DFT (r2SCAN) run on VTi2HfO8, (001)-cut slab, film thickness ~10 Å, plane indexed on the ordered lattice, Se replacing the outermost O atoms finished: WF = 5.67 eV
optB88-vdW run on BiZrHfSb, (11-20)-cut slab, thickness ≈ 10 Å, Sn substituted for the outermost Bi finished: WF = 3.89 eV
DFT (PBEsol) run on AgW7 (010) [Cmmm, #65], film thickness 11.1 Å finished: WF = 4.84 eV
hybrid DFT (HSE06) run on AuPtCa2 (010) [P21/m, #11], film thickness 6.6 Å finished: WF = 3.17 eV
DFT (r2SCAN) run on Cr4Ru, (100) film, about 10 Å thick ({210} on the underlying cubic axes), with W for the outermost Cr finished: WF = 4.29 eV
r2SCAN+rVV10 run on Ti3CN2 (010) [Cmcm, #63], film thickness 12.7 Å finished: WF = 3.38 eV
DFT (PBEsol) run on TiMoTaC3 [C2/m], (010) surface, 4.6 Å film finished: WF = 4.05 eV
DFT (PBEsol) run on InRuLa3, (10-10)-cut slab, film thickness ~13 Å, plane indexed on the ordered lattice, Y replacing the outermost La atoms finished: WF = 3.13 eV
HSE12 run on Al3RhNb2 (10-10) [P63/mmc, #194], film thickness 9.0 Å finished: WF = 3.86 eV
vdW-DF2 run on NiPt5GeSi2 (100) [I-4m2, #119], film thickness 7.8 Å finished: WF = 5.24 eV
hybrid DFT (HSE06) run on Zr8N2O (010) [C2/m, #12], film thickness 7.6 Å finished: WF = 2.91 eV
DFT (r2SCAN) run on In3Y6O2 (101) [I4/mmm, #139], film thickness 13.7 Å finished: WF = 2.65 eV
AM05 run on NiTiGe2 (101) [P4/nmm, #129], film thickness 10.1 Å finished: WF = 4.51 eV
DFT (r2SCAN) run on ZnPdPtSc (100) [I-4m2, #119], film thickness 8.2 Å finished: WF = 4.07 eV
hybrid DFT (HSE06) run on YScPd4Sn2 [R-3m], (11-20) surface, 11.6 Å film finished: WF = 3.70 eV
DFT (PBEsol) run on Cu3PtCo3 (11-20) [R3m, #160], film thickness 3.8 Å finished: WF = 4.78 eV